Simulation summary

Calculations on [In(C₂H₃O₂)(H₂O)₅]²⁺(aq) (octahedral, singlet, ligand bound by 1 carboxyl O; ligand, in any protonation state: acetate) with B3LYP-D4/C-PCM with no outer waters yield an O–H bond length of the H with the most positive partial charge of 0.974 Å, a zero-point energy of 457.9 kJ mol⁻¹ and a ligancy of In of 6.

Calculations on aqueous [SbCl(OH)2] (trigonal pyramidal, singlet) with B3LYP-D4/C-PCM with no outer waters yield an O–H bond length of the H with the most positive partial charge of 0.974 Å, a zero-point energy of 69.5 kJ mol⁻¹ and a ligancy of Sb of 3.